DFT results

hawleyite (cadmium sulfide), Ptᵢ defect; DFT (r2SCAN); Bader charge of the Pt atom (defect charge +2) 0.18 e; Bader charge of the Pt atom (defect charge +1) -0.10 e; Bader charge of the Pt atom (defect charge 0) -0.30 e
Al₃GaP₄ [P4̄3m, No. 215], Pt_Ga defect, alloy with an ordered atomic arrangement; DFT (r2SCAN); Bader charge of the Pt atom (defect charge +2) -0.23 e; Bader charge of the Pt atom (defect charge -2) -0.40 e